DFT results

HSE06-D3(BJ)//r²SCAN+rVV10 with a ωB97M-V cluster correction run on hydrogen-passivated germanium (110) surface outside the reaction site, reaction GeH3SiH3(g) → GeH2SiH3* + H* (dissociative adsorption) at two bonded surface atoms (bare Ge and bare Ge), 1.36 nm² cell (remark: not checked against measurements) finished: adsorption energy before reaction (negative if bound) = -0.54 eV, reaction energy (from the separated reactants to the product) = -1.97 eV
r2SCAN run on a-InGaZnO (In:Ga:Zn = 1:4:1), Ga atom (bonded to 5 O; 2.38 Å from the defect) (the higher in coupling of 2 such) at interstitial H (charge +1; as a hydroxyl; nearest metals Ga at 2.4 Å, Ga at 2.4 Å, Zn at 2.4 Å, Ga at 2.8 Å and Zn at 3.1 Å) (remark: such values missed their lab check; a learned potential made the glass) finished: quadrupole coupling C_Q of ⁷¹Ga = 16.2 MHz, field-gradient asymmetry η = 0.59
HSE06 ΔSCF run on amorphous Al2O3 on amorphous InGa3Zn2O8, O atom (bonded to 3 Al at 1.80 to 2.01 Å; 5.1 Å from the defect's centre; 3.2 Å into the amorphous Al2O3 from the interface) at an O vacancy (charge +2; 1.2 Å into the amorphous Al2O3 from the interface) in a stack (remark: atoms' shifts narrowly missed their lab check; one small model of the interface; includes a wider rearrangement of the stack; atoms move off their sites) finished: core-level O 1s binding-energy shift (relative to the same atom without the defect) = 0.98 eV
DD-r²SCAN + one-dimensional multiphonon theory with HSE06 coupling run on wurtzite AlN [P63mc], Ga on Al's site next to a vacancy of N, net spin 1 μB at charge 0 and 0 μB at charge -1, in a metastable form at charge 0 (remark: a lower electronic state was found; such values missed their lab check badly, and real capture can be far faster) finished: direct multiphonon capture cross-section at 300 K (electron capture at charge 0) = 4.6e-19 cm²
RPBE//rev-vdW-DF2 run on reaction of adsorbed Al(N(CH3)2)2 with adsorbed RuCl4 to give adsorbed Al(N(CH3)2)2Cl and RuCl3 on the Al/Ru-terminated (110) surface of RuAl finished: activation barrier from the separately adsorbed reactants = 0.51 eV
HSE06 on r²SCAN geometries run on GaAs [F-43m], interstitial Be at the Ga core of the 90° Shockley partial, Burgers vector 1/6⟨112⟩, line along ⟨110⟩, glide plane (111), core structure: glide set, with the double-period reconstruction, one defect per 16.0 Å of line (remark: the same calculation in r2SCAN missed its lab check in Si) finished: binding energy to the dislocation (positive if they attract, charge 0) = 1.21 eV
transition-state theory on rev-vdW-DF2//r²SCAN+rVV10 run on adsorbate-free Au(111), reaction WF6 → WF5* + F* (dissociative adsorption), 1.16 nm² cell (remark: r2SCAN+rVV10 missed its lab check on barriers) finished: log10 of the rate of crossing the barrier in s⁻¹ (from the gas at 1 Torr, per free site, 100 °C) = -26.2, log10 of the rate of crossing the barrier in s⁻¹ (from the gas at 1 Torr, per free site, 200 °C) = -20.2, log10 of the rate of crossing the barrier in s⁻¹ (from the gas at 1 Torr, per free site, 300 °C) = -16.3, log10 of the rate of crossing the barrier in s⁻¹ (from the gas at 1 Torr, per free site, 400 °C) = -13.6, log10 of the rate constant of crossing the barrier in s⁻¹ (from the adsorbed state, 100 °C) = -18.1, log10 of the rate constant of crossing the barrier in s⁻¹ (from the adsorbed state, 200 °C) = -11.7
harmonic transition-state theory on optB88-vdW//rev-vdW-DF2 run on reaction Rh(MeCp)(chd)* → Rh(chd)* + (MeCp)* on Rh(211) precovered with 11.2 H per nm², 1.78 nm² cell, chd: 1,3-cyclohexadiene (remark: the same calculation in rev-vdW-DF2 missed its lab check on clean surfaces' barriers; may be too fast, as any rise to the separated fragments isn't counted) finished: log10 of the reaction probability per collision from the gas (300 °C, if the layer doesn't block it) = 0.0
r²SCAN+rVV10 run on glassy GeSe, reaction Ge-Ge + H2 → Ge-H + H-Ge of one molecule with one Ge-Ge bond, at one 2.5 Å bond picked for a low product, with the attacked Ge bonded to 3 Se and 1 Ge, and the leaving Ge to 4 Ge at angles of 82°, 107° and 112° to the bond, at the transition state (remark: a learned potential made the glass) finished: imaginary wavenumber with the rest of the glass held still = 665 cm-1, distance from the attacked Ge to the leaving Ge = 3.19 Å, distance from the attacked Ge to the molecule's attacking H = 1.99 Å, distance from the molecule's attacking H to the transferred H = 0.84 Å, distance from the leaving Ge to the transferred H = 2.21 Å
r²SCAN ΔSCF on r²SCAN+rVV10 geometries run on bare wurtzite ZnO(10-10), surface Zn atom (bonded to 3 O, and to Cl of the adsorbate; level with the adsorbate-free surface's top heavy atom; Zn-O 1.94 to 2.08 Å, Zn-adsorbate Cl 2.29 Å) beside reacted HCl (split into Cl (on Zn) and H (on O)), coverage 0.75 per nm² (remark: its lab check passed, but had no case like this; its calibration, in a metal, may not carry over; other products may be lower) finished: core-level Zn 2p3/2 binding energy (from the vacuum level of the adsorbate-free surface, calibrated to one measured line) = 1026.99 eV
r2SCAN run on wurtzite gallium(III) nitride, Mg–Sn complex (Mg_Ga–Sn_Ga), in its lowest form at each charge (remark: not checked against measurements) finished: relaxation volume (charge 0) = 9.2 Å³, slope of the formation energy with tensile biaxial strain in the (001) plane (charge 0) = -198 meV/%, slope of the formation energy with tensile strain under uniaxial stress along [100] (charge 0) = -67 meV/%
RPBE//r²SCAN+rVV10 run on α-cristobalite SiO2(101) surface with 4.9 single silanol groups/nm², reaction O-H* + SiH3Me → O-SiH2Me* + H2 (first ligand exchange), 1.63 nm² cell (remark: r2SCAN+rVV10 missed its lab check on barriers) finished: activation barrier (from the adsorbed state) = 1.66 eV, transition-state energy (relative to the separated reactants) = 1.78 eV, reverse barrier (from the adsorbed products) = 2.27 eV, overall barrier (largest rise from any state to a later one, desorption included) = 1.78 eV
RPBE run on Sn substituting for Ti at the (011) twin boundary in C54 TiSi2, one solute atom per 1.13 nm², with a the shortest axis and c the longest (remark: not checked against measurements) finished: segregation energy from a substitutional site in bulk TiSi2 (negative if bound) (most stable site) = -0.79 eV
r²SCAN+rVV10//rev-vdW-DF2 run on the reaction AlH(CH3)2Cl* → AlH(CH3)Cl* + CH3* on Al-terminated Ni2Al3(10-11) (remark: this method puts whole depositions too far uphill) finished: reaction energy (each species adsorbed separately) = -0.52 eV
r2SCAN run on interstitial Ti in amorphous Ni50Ta50, relaxed from the largest voids, mean over sites (remark: not checked against measurements; a learned potential made the glass) finished: solution energy (against bulk Ti) = 0.23 eV, solution energy at the easiest hop's saddle (against bulk Ti) = 1.83 eV
r2SCAN run on non-crystalline Ga2O3, Ga atom (bonded to 5 O; 3.32 Å from the defect) at an O vacancy holding one H (charge -1; as H on metal; the missing O was bonded to 3 Ga; nearest metals Ga at 1.5 Å, Ga at 1.7 Å, Ga at 2.0 Å, Ga at 3.1 Å and Ga at 3.3 Å) (remark: not checked against measurements; a learned potential made the glass; metals trap two of the electrons; without the cell's charged background, about 0.2 eV higher per unit of positive charge; with the core hole its sign may differ) finished: initial-state Ga 1s binding-energy shift (relative to its element's mean in the defect-free film) = -0.01 eV, initial-state Ga 1s binding-energy shift (relative to the same atom without the defect) = 0.01 eV